crystal	symmetry	system	theory	remark	result
substrate-free film of 2 cation layers cut parallel to (0001) from a wurtzite-type ZnO crystal (P63mc)	-	2×2 cell, with 2 × (F⁻ added on the positive face and H⁺ added on the negative face) per 36 Å² cell	r2SCAN+rVV10	the same calculation in HSE06 missed its lab check; sensitive to the arrangement of H; the k-mesh can miss a band edge	E_vac − E_VBM(bulk) at the positive polar surface 6.83 eV; ionization energy from the bulk VBM at the negative polar surface 5.18 eV
amorphous SiCN:H with a hydrogen content of 39 at.% (simulation cell Si₃₆N₂₂C₂₈H₅₄)	-	one Cl2 molecule, at one cell's lowest site, centred 2.69 Å from the nearest atom of the undisturbed glass, closest contact Cl to H 2.37 Å	r2SCAN on r2SCAN+rVV10 geometries	not checked against measurements; the glass is a bond-switching model; for the intact gas, which may also react with the glass	solution energy E_sol (gas-phase reference, negative = bound) 0.04 eV
a-In-Ga-O (cation ratio In:Ga = 1:1)	-	O atom (neighbours Ga at 1.92 Å (which has 4 O), Ga at 2.09 Å (5 O), In at 2.25 Å (6 O), In at 2.28 Å (6 O)), defect-free, quenched sample 1, 1 eV broadening, energy scale calibrated to ZnO's measured peak	r2SCAN with a full core hole	such values missed their lab check; a learned potential made the glass	O K-edge XANES onset energy at σ = 0.25 Mb 532.45 eV; E_centroid (O K-edge XAS, 528–548 eV) 538.21 eV; photon energy of the 1st of 3 absorption maxima at the oxygen K edge 533.9 eV; O K-edge absorption peak energy (2nd of 3 peaks) 537.4 eV; hν at O K-edge XAS peak 3 of 3 539.1 eV
otherwise H-covered Ge(110)	-	reaction SiH3Cl(g) → SiH3* + Cl* (dissociative adsorption) at two bonded surface atoms (bare Ge and bare Ge), 1.36 nm² cell	HSE06-D3(BJ)//r2SCAN+rVV10 with a CCSD(T) cluster correction	not checked against measurements	adsorption energy before reaction, E(adsorbed) − E(separated) -0.42 eV; reaction energy relative to the separated reactants -1.69 eV
gaseous RuCl2(CO)	-	name: carbonyldichlororuthenium	ωB97M-V without VV10//ωB97X-D3(BJ)	-	dipole moment 0.07 D
clean (0001) surface of ruthenium	-	reaction Hf(NMe2)4 → C8H23HfN4* + H* (by C-H scission; Hf(NMe2)4 = tetrakis(dimethylamido)hafnium) at a full inhibitor layer of 2,2,6,6-tetramethyl-3,5-heptanedione (enol) (bound by Hthd → C11H19O2* + ½ H2; 1.9 per nm²), 1.57 nm² cell, gas at 10 Pa	transition-state theory on rev-vdW-DF2//r2SCAN+rVV10	not checked against measurements; with estimated vibrations	Arrhenius activation energy for reaction from the adsorbed state (250 °C) 1.35 eV; decadic logarithm of the rate coefficient in s⁻¹ for reaction out of the adsorbed state at 250 °C -4.4; base-10 logarithm of the reactive sticking coefficient, 250 °C -19.2
trinickel silicide	Pm3̄m, No. 221	point defect Oᵢ	r2SCAN	not checked against measurements	E_f − E_f,min for O sites, Ni-rich limit bounded by zero native defect formation energy 0.00 eV; E_f − E_f,min for O sites, Si-rich limit bounded by zero native defect formation energy 0.20 eV; formation energy relative to the most stable O site, at the midpoint of the chemical potential range 0.00 eV
monoclinic hafnium oxide	-	point defect Auᵢ, charge +1	r2SCAN	-	O Bader charge (one atom, 2.1 Å from the defect center) -1.15 e; mean QTAIM charge q(O) of 2 atoms 2.2 Å from the centre of the defect -1.25 e; partial charge q from Bader analysis of one O atom 2.6 Å away from the defect center, the lower in signed value of 2 types there -1.35 e; O Bader charge averaged over 2 atoms of the type with the higher signed value among 2 types 2.6 Å from the defect center -1.29 e; mean QTAIM charge q(Hf) of 2 atoms 2.7 Å from the centre of the defect 2.59 e; mean QTAIM charge q(Hf) of 2 atoms 2.8 Å from the centre of the defect 2.62 e
2H-MoS2 (P63/mmc) with Br on 6.25% of the S sites (2.3×10²¹ cm⁻³)	-	bulk layered crystal, periodic array of neutral dopants, at the undoped r2SCAN+rVV10 lattice, no spin-orbit coupling	HSE06 on r2SCAN+rVV10 geometries	not checked against measurements; one dopant per cell can't show mixed charge states	number of conduction-band electrons per donor 1
amorphous SiO₂ surface with 4.1 OH groups per square nanometer	-	reaction O-H* + SiH3(NiPr2) → O-SiH2(NiPr2)* + H2 (first ligand exchange), 1.45 nm² cell	r2SCAN+rVV10	one patch of a glass that a learned potential made	position of the slab's highest filled level on the vacuum scale following the reaction and release of any volatile product -5.85 eV; lowest unoccupied energy level of the product slab with respect to vacuum, without any gaseous by-product -1.80 eV; change in outward dipole moment per cell from the pre-reaction to the post-reaction surface (any gaseous product removed) 0.09 e Å
Mg₂Ir₅AlB₂	P4/mbm, No. 127	r2SCAN structure	HSE06 + Boltzmann transport with a constant mean free path	the same calculation in r2SCAN missed its lab check; a component's sign depends on the scattering that is assumed; so anisotropic that a polycrystal's value can lie far from the mean	ordinary low-field Hall coefficient R_H for B ∥ a at 295 K (negative for electrons) 3.53 ×10⁻¹⁰ m³/C; ordinary part of the weak-field Hall coefficient at 295 K for H//c (R_H < 0 if electron-like) 0.687 ×10⁻¹⁰ m³/C; orientationally averaged weak-field ordinary Hall coefficient at 295 K 2.58 ×10⁻¹⁰ m³/C
reaction Cu(acac)2* + O* → Cu(acac)* + CH3C(O)2CHC(CH3)O* on Cu(111)	-	acac: acetylacetonate	r2SCAN+rVV10//rev-vdW-DF2	this method puts whole depositions too far uphill	reaction energy with each species adsorbed separately 0.21 eV
CuAu-ordered GaAlAs2	P-4m2	Cr on Ga's site, an ordered alloy	r2SCAN with HSE06 band edges	less sure for a partly filled d or f shell; a charge may not be stable; this method missed its lab check	ε(1−/2−) − E_v 1.73 eV; E_c − ε(1−/2−) 0.12 eV
substitutional H on an O site in amorphous indium tungsten oxide (In/W = 14/1)	-	charge +1, with H bonded to In at 1.96 Å, In at 2.00 Å, and 2.59 Å from the nearest O	r2SCAN	a learned potential made the glass; this method's wavenumbers just missed their lab check	maximum harmonic vibrational wavenumber of H 1095 cm-1; Bader charge on H -0.44 e
silicon carbide	P6₃mc, No. 186	(0001) stacking fault (2,3), 6H polytype, Zhdanov numbers counted towards the Si face, repeated every 43 Å	r2SCAN	not checked against measurements	theoretical band gap of the perfect crystal 2.395 eV
CsCl-type nickel monoaluminide	-	-	PBEsol + Boltzmann transport with electron-phonon scattering	the same calculation in r2SCAN missed its lab check	intrinsic (phonon-limited) resistivity ρ at 295 K 5.34 μΩ·cm; λ_mfp at 295 K, from ρλ/ρ_e-ph 13.6 nm
gaseous IrMeF3	-	name: trifluoro(methyl)iridium	binary-encounter-Bethe (BEB) theory on Hartree-Fock orbitals with an ωB97M-V threshold	not checked against measurements; Hartree-Fock's electronic state may differ from DFT's; a ground state's spin is unsure	electron-impact ionization rate constant (Maxwellian EEDF, T_e = 2 eV) 4.3e-17 m³/s; electron-impact ionization rate constant (Maxwellian EEDF, T_e = 3 eV) 5.5e-16 m³/s; electron-impact ionization rate constant (Maxwellian EEDF, T_e = 5 eV) 5.6e-15 m³/s; electron-impact ionization rate constant (Maxwellian EEDF, T_e = 10 eV) 4.2e-14 m³/s
elementary step Ta(NH₃)F* → Ta(NH₃)* + F* on the N-terminated (101̄1) surface of ε-phase TaN	-	-	rev-vdW-DF2	-	transition-state Ta–F bond length for the bond being broken 3.04 Å; imaginary frequency of the transition state (magnitude, rigid slab) 71 cm-1; Bader charge on the adsorbate in the transition state (net) 0.43 e; ZPE correction to the forward barrier -0.02 eV
gaseous WO3	-	-	PBE0-D3(BJ)	-	dipole moment 5.62 D; HOMO energy, E_HOMO -8.93 eV; theoretical HOMO–LUMO gap 4.00 eV; zero-point vibrational energy (ZPVE) 23.9 kJ/mol; standard absolute molar entropy, 298 K 289 J/(mol K); strongest IR band position (harmonic) 972 cm-1
glassy ZrSiO₄	-	reaction Zr-O + H2O → Zr-OH + H-O of one molecule with one Zr-O bond, at one 2.09 Å bond picked for a low transition state, with the attacked Zr bonded to 5 O, and the leaving O to 3 Zr at angles of 98° and 149° to the bond	transition-state theory on r2SCAN+rVV10	not checked against measurements; a learned potential made the glass; other bonds change too; the attacked bond doesn't fully break; no tunnelling or back reaction	common logarithm of the preexponential factor A in s⁻¹ (T = 25 °C, zero-point contribution included) 14.8; common logarithm of the preexponential factor A in s⁻¹ (T = 400 °C, zero-point contribution included) 13.9; common logarithm of the preexponential factor A in s⁻¹ (T = 900 °C, zero-point contribution included) 13.6
gaseous Mg(allyl)2⁺	-	doublet, cation of: bis(allyl)magnesium	ωB97X-D3(BJ)	-	energy of zero-point vibrations 3.726 eV
initially clean Ir(111) after adsorption of 11.8 H atoms per nm²	-	reaction H(g) → H(surface), 0.76 nm² cell	RPBE//r2SCAN+rVV10	r2SCAN+rVV10 missed its lab check	integral reaction energy at this coverage, averaged from zero coverage -2.55 eV
C-type Dy2O3	-	carbon-on-dysprosium substitution, Wyckoff position 24d, coordinated by 6 O at an average distance of 2.28 Å	HSE06	the host's gap may be too narrow; this method missed its lab check; 4f levels left out	ε(1+/1−) − E_v 3.74 eV; E_c − ε(1+/1−) 1.73 eV; ε(1−/3−) − E_v 5.11 eV; E_c − ε(1−/3−) 0.36 eV
elementary step Al(N(CH₃)₂)(ads) → Al(ads) + N(CH₃)₂(ads) on the mixed Al/Co-terminated CoAl(110) surface	-	-	harmonic transition-state theory on RPBE//rev-vdW-DF2	-	log10 k_f(200 °C) in s⁻¹ -7.2; log10 k_f(300 °C) in s⁻¹ -4.0; log10 k_f(400 °C) in s⁻¹ -1.7; lg(k_rev/s⁻¹) at 300 °C, site-normalised, unit coverages 9.0
a-SiBCN containing 8 at.% H (Si₂₈B₂₄N₅₄C₈H₁₀ cell)	-	reaction Si-N + H2O → Si-OH + H-N of one molecule with one Si-N bond, at one 1.74 Å bond picked as typical, with the attacked Si bonded to 4 N, and the leaving N to 1 B and 2 Si at angles of 116° and 121° to the bond, in the product	r2SCAN+rVV10	the glass is a bond-switching model; other bonds change too; the attacked bond doesn't fully break	Bader charge on the attacked Si atom 3.13 e; QTAIM charge of the leaving N atom -2.08 e; Bader charge of the oxygen from the molecule -1.45 e; partial charge (Bader) on the transferred H 0.49 e
wurtzite Al₀.₇₅Sc₀.₂₅N co-doped with Hf on 4.17% of cation sites and C on 4.17% of anion sites	-	stress-free, one quasi-random Al34Sc12Hf2C2N46 cell, single domain	r2SCAN	not checked against measurements	stiffness coefficient C11 322 GPa; stiffness coefficient C12 150 GPa; stiffness coefficient C13 127 GPa; stiffness coefficient C33 229 GPa; stiffness coefficient C44 107 GPa
gas-phase dissociation SiHMe2⁺ → SiMe2⁺ + H	-	-	ωB97M-V//ωB97X-D3(BJ)	not checked against measurements	fragmentation energy at 0 K 3.85 eV
bare RuAl(110) surface	-	Ru atom (bonded to 6 C, and to Al of the surface) of intact adsorbed (benzene)(1,3-cyclohexadiene)ruthenium, coverage 1.00 per nm²	RPBE ΔSCF on r2SCAN+rVV10 geometries	not checked against measurements; partly dissociated, with a bond stretched by over 18%; at best metastable, as a reacted form is lower; less sure for a transition metal in a compound	core-level Ru 3d5/2 binding-energy shift (relative to Ru bonded to 10 C in gaseous Ru(C6H6)(chd), after adding the adsorbate-free surface's work function) -0.65 eV
gaseous HfH2Cl⁺	-	cation of: chlorodihydridohafnium	ωB97M-V//ωB97X-D3(BJ)	-	ground-state multiplicity 1
Al(C₂H₅)Br* on γ-TiAl(110) with Al termination	-	-	rev-vdW-DF2	this method missed its lab check	formation energy w.r.t. Al(s) + HBr(g) + CH₄(g) + H₂(g) -1.09 eV
a-Ga-Zn-O (cation ratio Ga:Zn = 5:1)	-	Ga atom (bonded to 5 O; 3.55 Å from the defect) at interstitial H (charge -1; as a hydroxyl; nearest metals Ga at 2.6 Å, Zn at 2.7 Å, Ga at 3.1 Å, Ga at 3.2 Å and Ga at 3.3 Å)	r2SCAN	such values missed their lab check; a learned potential made the glass; metals trap two of the electrons, and in HSE06 such forms are almost never as stable as charge +1; includes a lasting rearrangement of the glass	gallium-71 quadrupolar coupling C_Q -13.9 MHz; quadrupolar asymmetry parameter η_Q 0.89
α-Al2O3	R-3c	C on O's site next to N on O's site, charge +1, spin 1, about C1 symmetry, nucleus: Al with 5 O at 1.86 to 1.98 Å and 1 N at 1.96 Å, 2.76 Å from the atom with the most spin	PBEsol on HSE06 geometries	the ground state is unsure; the isotropic part lacks core polarization	²⁷Al Fermi contact coupling A_iso 42.1 MHz; ²⁷Al anisotropic hyperfine constant b (A∥ = a + 2b) 3.04 MHz